Computed values

Within hybrid DFT (HSE06), TaCrSrBaO6 [F-43m] (remark: not the ground state) is found to have an E_f of -2.96 eV atom⁻¹.

Au2Pt3 [P-3m1] was studied in DFT (PBEsol), where its E_f equals 0.05 eV atom⁻¹.

YPdAg4 [R3m] was studied in RPA@r2SCAN, where its E_f equals -0.28 eV atom⁻¹.

NiFeHf4 [P4/mmm] was studied in PET-OMat-S (machine-learned potential), where its E_f equals -0.23 eV atom⁻¹.

InNaRbKF6 [F-43m] was studied in SevenNet-l3i5 (machine-learned potential), where its E_f equals -2.80 eV atom⁻¹.

Within DFT (r2SCAN), Mn3Sn2Al [Cmmm] (remark: not the ground state) is found to have an E_f of 0.02 eV atom⁻¹.

Within DFT (LDA), GaIn5P4As2 [P3m1] (remark: doubtful: it includes the strain energy of another functional's geometry) is found to have an E_f of -0.21 eV atom⁻¹.

Within r2SCAN+D3(BJ), GaRbSbH [P3m1] is found to have an E_f of -0.43 eV atom⁻¹.

Sn2SeS3 [R-3m] was studied in PBEsol+D3(BJ), where its E_f equals -0.54 eV atom⁻¹.

TaMo2Si3 [Amm2] was studied in rev-vdW-DF2, where its E_f equals -0.11 eV atom⁻¹.

Within hybrid DFT (HSE06), Ru2Nb2V3Ta [Fmmm] is found to have an E_f of -0.31 eV atom⁻¹.

YCoP2 [I-4m2] was studied in PET-OMat-S (machine-learned potential), where its E_f equals -1.01 eV atom⁻¹.

β-BaZn2As2 [I4/mmm] was studied in rSCAN, where its E_f equals -0.80 eV atom⁻¹.

Within MACE-MPA-0+D3(BJ) (machine-learned potential), CdAgPO4 [I-4] is found to have an E_f of -1.66 eV atom⁻¹.

PtWTa2Se8 [P3m1] was studied in optB88-vdW, where its E_f equals -0.52 eV atom⁻¹.

Within DFT (r2SCAN), AgNa2AsS4 [I-4] is found to have an E_f of -0.67 eV atom⁻¹.

Within SOGGA, InTi2LuC [P4/mmm] is found to have an E_f of -0.53 eV atom⁻¹.

ScTiNi4 [F-43m] was studied in MS1, where its E_f equals -0.42 eV atom⁻¹.

Within DFT (PBEsol), CaBaTe2 [P4/mmm] is found to have an E_f of -1.65 eV atom⁻¹.

Within SCAN+rVV10, Sc2SbP [P63/mmc] is found to have an E_f of -1.35 eV atom⁻¹.

Ti4C3N [P4/mmm] was studied in MS0, where its E_f equals -1.16 eV atom⁻¹.

Within DFT (PBEsol), IrSi2 [Pnnm] is found to have an E_f of -0.45 eV atom⁻¹.

Within SevenNet-l3i5 (machine-learned potential), CsKPdICl3 [Pm] is found to have an E_f of -1.35 eV atom⁻¹.

Sb4S5Te [C2/m] was studied in DFT (r2SCAN), where its E_f equals -0.19 eV atom⁻¹.